{"compound": "gas-phase HfI₄ + Ga(CH₃)₃ ligand-exchange product complex before dissociation into Hf(CH₃)I₃ and Ga(CH₃)₂I", "system": "singlet state", "method": "ωB97X-D3(BJ)", "entropy at 298 K and 1 bar relative to the separated reactants [J/(mol K)]": -159.6, "I-Ga distance (additional bond between the two reactants) [Å]": 2.68, "I-Ga Mayer bond order (additional bond between the two reactants)": 0.54, "total Hirshfeld charge on the first reactant's atoms [e]": 0.04}
{"compound": "the product complex of the gas-phase ligand exchange MoO2(CH3)Cl + Al(CH3)3 → MoO2(CH3)2 + Al(CH3)2Cl", "system": "singlet", "method": "ωB97X-D3(BJ)", "entropy at 298 K and 1 bar relative to the separated reactants [J/(mol K)]": -192.0, "O-Al distance (additional bond between the two reactants) [Å]": 1.86, "O-Al Mayer bond order (additional bond between the two reactants)": 0.63, "total Hirshfeld charge on the first reactant's atoms [e]": 0.02}
{"compound": "reactant complex of the gas-phase abstraction Ru(chd)(CO)3 + Br → Ru(cyclo[CH2CHCHCHCHCH])(CO)3 + HBr", "system": "doublet; chd: 1,3-cyclohexadiene", "method": "ωB97X-D3(BJ) (ωB97X-V for some structures)", "entropy at 298 K and 1 bar relative to the separated reactants [J/(mol K)]": -93.4}
{"compound": "gas-phase SiH₂(OCH₃)₂···BH₃ adduct formed prior to ligand exchange to SiH₃OCH₃ and BH₂OCH₃", "system": "singlet state", "method": "ωB97X-D3(BJ)", "entropy at 298 K and 1 bar relative to the separated reactants [J/(mol K)]": -152.0, "total Hirshfeld charge on the first reactant's atoms [e]": 0.33}
{"compound": "product complex of the gas-phase protonolysis Nb(N(CH₃)₂)5 + N₂H₄ → Nb(N(CH₃)₂)4(NH₂NH) + HN(CH₃)₂", "system": "singlet state", "method": "ωB97X-D3(BJ)", "entropy at 298 K and 1 bar relative to the separated reactants [J/(mol K)]": -184.1, "total Hirshfeld charge on the first reactant's atoms [e]": 0.04}
{"compound": "the reactant complex of the gas-phase insertion MoCl5 + GeH2 → Mo(GeH2Cl)Cl4", "system": "doublet", "method": "ωB97X-D3(BJ)", "entropy at 298 K and 1 bar relative to the separated reactants [J/(mol K)]": -156.6, "Mo-H distance (additional bond between the two reactants) [Å]": 1.78, "Mo-H Mayer bond order (additional bond between the two reactants)": 0.58, "total Hirshfeld charge on the first reactant's atoms [e]": -0.06, "net spin population on the first reactant's atoms": 1.02}
{"compound": "reactant complex of the gas-phase abstraction ScCp2Cl + GeH3 → ScCp2 + GeH3Cl", "system": "total electron spin 1/2", "method": "ωB97X-D3(BJ)", "entropy at 298 K and 1 bar relative to the separated reactants [J/(mol K)]": -161.0, "Sc-Ge distance (additional bond between the two reactants) [Å]": 2.88, "Sc-Ge Mayer bond order (additional bond between the two reactants)": 0.45, "total Hirshfeld charge on the first reactant's atoms [e]": -0.05, "net spin population on the first reactant's atoms": 0.40}
{"compound": "reactant complex of the gas-phase ligand exchange Sb(N(CH3)2)3 + Al(CH3)3 → Sb(N(CH3)2)2(CH3) + Al(N(CH3)2)(CH3)2", "system": "singlet state", "method": "ωB97X-D3(BJ)", "entropy at 298 K and 1 bar relative to the separated reactants [J/(mol K)]": -203.7, "total Hirshfeld charge on the first reactant's atoms [e]": 0.34}
{"compound": "intermediate in the gas-phase ligand metathesis TiHBr₃ + BH₃ → TiH₂Br₂ + BH₂Br", "system": "2S+1 = 1, both reactant-side and product-side bonds present", "method": "ωB97X-D3(BJ)", "entropy at 298 K and 1 bar relative to the separated reactants [J/(mol K)]": -152.9, "Ti-B distance (additional bond between the two reactants) [Å]": 2.22, "Ti-B Mayer bond order (additional bond between the two reactants)": 0.47, "Ti-H distance (additional bond between the two reactants) [Å]": 1.98, "Ti-H Mayer bond order (additional bond between the two reactants)": 0.24, "total Hirshfeld charge on the first reactant's atoms [e]": 0.08}
{"compound": "product complex of the gas-phase protolysis WH2Cp2 + PH3 → WH2(PH2)Cp + CpH", "system": "singlet state", "method": "ωB97X-D3(BJ)", "entropy at 298 K and 1 bar relative to the separated reactants [J/(mol K)]": -152.3, "total Hirshfeld charge on the first reactant's atoms [e]": 0.14}
{"compound": "the reactant complex of the gas-phase oxidative addition PtCl2(CO) + SiHCl3 → PtH(SiCl3)Cl2(CO)", "system": "singlet", "method": "ωB97X-D3(BJ)", "entropy at 298 K and 1 bar relative to the separated reactants [J/(mol K)]": -163.1, "Pt-Cl distance (additional bond between the two reactants) [Å]": 2.41, "Pt-Cl Mayer bond order (additional bond between the two reactants)": 0.38, "total Hirshfeld charge on the first reactant's atoms [e]": -0.19}
{"compound": "an intermediate of the gas-phase protolysis W(OH)3Br2 + H2O → W(OH)4Br + HBr", "system": "doublet, whose only reacting bonds are the old H-O and the new W-O", "method": "ωB97X-D3(BJ)", "entropy at 298 K and 1 bar relative to the separated reactants [J/(mol K)]": -149.0, "total Hirshfeld charge on the first reactant's atoms [e]": -0.14, "net spin population on the first reactant's atoms": 0.98}
{"compound": "product complex of the gas-phase protonolysis Nb(N(CH₃)₂)5 + H₂O₂ → Nb(N(CH₃)₂)4(OOH) + HN(CH₃)₂", "system": "singlet state", "method": "ωB97X-D3(BJ)", "entropy at 298 K and 1 bar relative to the separated reactants [J/(mol K)]": -153.9, "N-H distance (additional bond between the two reactants) [Å]": 1.60, "N-H Mayer bond order (additional bond between the two reactants)": 0.17, "total Hirshfeld charge on the first reactant's atoms [e]": 0.15}
{"compound": "gas-phase adduct of Sc(CH₃O)₂Cl with CH₃OH preceding protonolysis to Sc(CH₃O)₃ and HCl", "system": "singlet state", "method": "ωB97X-D3(BJ)", "entropy at 298 K and 1 bar relative to the separated reactants [J/(mol K)]": -148.2, "total Hirshfeld charge on the first reactant's atoms [e]": -0.26}
{"compound": "the reactant complex of the gas-phase protolysis ScBrF2 + HF → ScF3 + HBr", "system": "singlet", "method": "ωB97X-D3(BJ)", "entropy at 298 K and 1 bar relative to the separated reactants [J/(mol K)]": -130.0, "total Hirshfeld charge on the first reactant's atoms [e]": -0.11}
{"compound": "product complex for the gas-phase protonolysis reaction Rh(CH₂CHCH₂)(CO)₂ + CH₃SH → Rh(CH₃S)(CO)₂ + CH₃CHCH₂", "system": "singlet state", "method": "ωB97X-D3(BJ)", "entropy at 298 K and 1 bar relative to the separated reactants [J/(mol K)]": -155.5, "total Hirshfeld charge on the first reactant's atoms [e]": 0.19}
{"compound": "reactant complex of the gas-phase oxidative addition Ir(hfac)(CO) + HCl → IrH(hfac)Cl(CO)", "system": "singlet; hfac: hexafluoroacetylacetonate", "method": "ωB97X-D3(BJ)", "entropy at 298 K and 1 bar relative to the separated reactants [J/(mol K)]": -134.2, "total Hirshfeld charge on the first reactant's atoms [e]": -0.27}
{"compound": "gas-phase Al(C₂H₅)(CH₃)Cl···Zn(C₂H₅)₂ adduct formed prior to ligand exchange to Al(C₂H₅)₂Cl and Zn(C₂H₅)(CH₃)", "system": "singlet state", "method": "ωB97X-D3(BJ)", "entropy at 298 K and 1 bar relative to the separated reactants [J/(mol K)]": -194.0, "Cl-Zn distance (additional bond between the two reactants) [Å]": 2.34, "Cl-Zn Mayer bond order (additional bond between the two reactants)": 0.60, "total Hirshfeld charge on the first reactant's atoms [e]": -0.16}
{"compound": "product complex of the gas-phase protolysis Nb((CH3)3CN)(N(CH3)2)3 + HI → Nb((CH3)3CN)(N(CH3)2)2I + HN(CH3)2", "system": "singlet state", "method": "ωB97X-D3(BJ)", "entropy at 298 K and 1 bar relative to the separated reactants [J/(mol K)]": -156.2, "total Hirshfeld charge on the first reactant's atoms [e]": 0.20}
{"compound": "gas-phase adduct of Ti(OH)₃Cl with H₂O preceding protonolysis to Ti(OH)₄ and HCl", "system": "singlet state", "method": "ωB97X-D3(BJ)", "entropy at 298 K and 1 bar relative to the separated reactants [J/(mol K)]": -142.5, "total Hirshfeld charge on the first reactant's atoms [e]": -0.15}
{"compound": "reactant complex of the gas-phase protolysis CoCl₂ + HN(CH₃)₂ → Co(N(CH₃)₂)Cl + HCl", "system": "quartet electronic state", "method": "ωB97X-D3(BJ)", "entropy at 298 K and 1 bar relative to the separated reactants [J/(mol K)]": -140.6, "total Hirshfeld charge on the first reactant's atoms [e]": -0.30, "net spin population on the first reactant's atoms": 2.91}
{"compound": "post-reactive complex in the gas-phase abstraction reaction of F atoms with SiH₃N(CH₃)₂ to give SiH₂N(CH₃)₂ and HF", "system": "total electron spin 1/2", "method": "ωB97X-D3(BJ)", "entropy at 298 K and 1 bar relative to the separated reactants [J/(mol K)]": -112.7, "total Hirshfeld charge on the first reactant's atoms [e]": 0.28, "net spin population on the first reactant's atoms": 1.00}
{"compound": "reactant complex of the gas-phase reaction HfCp2Cl2 + cyclo[OSiH2OSiH2OSiH2] → Hf(OSiH2OSiH2OSiH2(cyclo[CHCHCHCHCH]))CpCl2", "system": "singlet; second reactant: a molecular model of a siloxane ring of three Si; surface modeled: silica", "method": "ωB97X-D3(BJ)", "entropy at 298 K and 1 bar relative to the separated reactants [J/(mol K)]": -169.3, "total Hirshfeld charge on the first reactant's atoms [e]": 0.10}
{"compound": "gas-phase TaH(CH₃O)₄···BH₃ adduct formed prior to ligand exchange to TaH₂(CH₃O)₃ and BH₂OCH₃", "system": "singlet state", "method": "ωB97X-D3(BJ)", "entropy at 298 K and 1 bar relative to the separated reactants [J/(mol K)]": -161.9, "Ta-B distance (additional bond between the two reactants) [Å]": 2.50, "Ta-B Mayer bond order (additional bond between the two reactants)": 0.40, "H-B distance (additional bond between the two reactants) [Å]": 1.27, "H-B Mayer bond order (additional bond between the two reactants)": 0.64, "total Hirshfeld charge on the first reactant's atoms [e]": 0.29}